{"formula": "monoclinic CrSO4·3H2O", "sg": "#9", "xc": "r2SCAN+U and HSE06", "high-frequency dielectric constant": 2.43, "phonon contribution to the static permittivity": 3.38, "n": 1.56, "optical anisotropy Δn": 0.037, "below-bandgap Fresnel reflectance": 0.047, "electronic dipole polarizability [Å³ per formula unit]": 10.7}
{"formula": "LuCu2O4", "sg": "C2/c", "xc": "DFT-HSE06", "high-frequency dielectric constant": 5.96, "n": 2.44, "optical anisotropy Δn": 0.543, "below-bandgap Fresnel reflectance": 0.176, "electronic dipole polarizability [Å³ per formula unit]": 10.9}